{"formula": "AlN", "sg": "P4_2/mnm, No. 136", "xc": "r2SCAN meta-GGA", "G [GPa]": 109, "Young's modulus E [GPa]": 276, "ν": 0.27, "theoretical density [g/cc]": 3.14, "bulk modulus −V(∂P/∂V) [GPa]": 197, "elastic anisotropy (universal index)": 0.35, "experimental value": "AlN (2H, P63mc): density = 3.26 g/cm³; AlN (P63mc): shear modulus = 130 GPa, Young's modulus = 345 GPa (bulk value); AlN (hexagonal, P63mc): Poisson's ratio = 0.25 (ceramic), bulk modulus = 207.9 GPa"}
{"formula": "Ga2Zn3Ca", "sg": "C2/m, No. 12", "xc": "r2SCAN meta-GGA", "real dielectric function ε_1(633 nm)": -2.6, "imaginary permittivity ε″ at 633 nm": 24}
{"formula": "W2MoSe4S2", "sg": "P3m1", "xc": "r2SCAN+rVV10", "electric field gradient V_zz at Mo [×10²¹ V/m²]": -8.56, "electric field gradient asymmetry η at the molybdenum nucleus": 0.00, "size of the Mo NMR quadrupolar coupling C_Q [MHz]": 4.56, "position of the highest-frequency peak in the molybdenum NQR spectrum [MHz]": 1.37}
{"formula": "ZnRuNiGe", "sg": "Pmmm, No. 47", "xc": "r2SCAN meta-GGA", "size of the Ru NMR quadrupolar coupling C_Q [MHz]": 58.1, "position of the highest-frequency peak in the ruthenium NQR spectrum [MHz]": 16.7, "electric field gradient V_zz at Zn [×10²¹ V/m²]": 4.08, "electric field gradient asymmetry η at the zinc nucleus": 0.70, "size of the Zn NMR quadrupolar coupling C_Q [MHz]": 12.0, "position of the highest-frequency peak in the zinc NQR spectrum [MHz]": 3.34}
{"formula": "RhBa2O4", "sg": "I4_1/acd, No. 142", "xc": "r2SCAN meta-GGA", "mean-field transition temperature T_MF [K]": 266, "θ_CW [K]": 266, "magnon bandwidth W [meV]": 512}
{"formula": "AuPtNaO4", "sg": "Imma, No. 74", "xc": "r2SCAN meta-GGA", "NN Pt–O separation [Å]": 2.01, "NN Au–O separation [Å]": 2.06, "NN Na–O separation [Å]": 2.22}
{"formula": "Ca2Au3Al4Ge", "sg": "P-4m2", "xc": "r2SCAN meta-GGA", "ΔH_f [eV per atom]": -0.6}
{"formula": "C15H9NO6", "sg": "P-1, No. 2", "xc": "r2SCAN meta-GGA", "r²SCAN bandgap excluding SOC [eV]": 1.84}